First-principles data

Formula	System	Theory	Remark	Energy of the transition state less that on the clean surface, both relative to the gas [eV]
the reaction CH3CH2I* → CH3CHI* + H* on Rh(111) precovered with 1.9 acac per nm²	1.57 nm² cell, acac: acetylacetonate	RPBE//rev-vdW-DF2	the clean surface's cell may differ in width; the clean surface's value is doubtful	0.95
Ir(cyclo[C(CH2)CHCHCHCH])(a) → Ir(a) + cyclo[C(CH2)CHCHCHCH](a) on the Ir(211) facet precovered by O at 3.7 per nm²	slab area 1.09 × 10⁻¹⁴ cm² per cell	r2SCAN+rVV10//rev-vdW-DF2	the same calculation in rev-vdW-DF2 missed its lab check on clean surfaces' barriers; the barrier may be far too high, as the path may not begin at the reactant's lowest pose; the layer rearranges into a higher form than its reference, and a lower one may exist; the clean surface was searched harder than the layer; DFT didn't follow the whole path; it binds differently on the clean surface	1.73
decomposition of HCOOH* to CHOH* + O* over Ru(0001) in the presence of coadsorbed cyclopentadienyl (Cp) at 1.9 nm⁻²	slab area 1.59 × 10⁻¹⁴ cm² per cell	optB88-vdW//rev-vdW-DF2	the same calculation in rev-vdW-DF2 missed its lab check on clean surfaces' barriers; the clean surface's cell may differ in width	0.18
H-abstraction step Mo((CH3)3CN)2(N(CH3)2)2* → Mo((CH3)3CN)2(CH3NCH2)(N(CH3)2)* + H* on Mo(110) with a CH3 precoverage of 5.7 per nm²	slab area 1.75 × 10⁻¹⁴ cm² per cell	optB88-vdW//rev-vdW-DF2	the same calculation in rev-vdW-DF2 missed its lab check on clean surfaces' barriers; getting through the layer probably has a higher barrier; it binds differently on the clean surface	4.13